## cubic Li2PdIn in F-43m, r2SCAN-optimized geometry
r2SCAN results
ρλ at constant λ: 9.04 ×10⁻¹⁶ Ω m²

## cubic Nb3Sb in Pm-3n, r2SCAN-optimized geometry
r²SCAN + spin-orbit coupling results
ρλ at constant λ: 33.6 ×10⁻¹⁶ Ω m²

## orthorhombic Hf2Ga3 in Fdd2, structure optimized with r2SCAN, axes chosen so that b > a > c
HSE06 results
product of bulk resistivity and electron mean free path for current along a, with constant mean free path: 23.1 ×10⁻¹⁶ Ω m²
ρ₀λ product along b (constant mean free path approximation): 25.6 ×10⁻¹⁶ Ω m²
ρλ along the c axis at constant λ: 13.5 ×10⁻¹⁶ Ω m²
resistivity-mean free path product ρλ in the constant-λ approximation (from the orientationally averaged conductivity): 19.1 ×10⁻¹⁶ Ω m²

## cubic PdHg in P2_13, r2SCAN-optimized geometry
HSE06 results
ρλ at constant λ: 13.1 ×10⁻¹⁶ Ω m²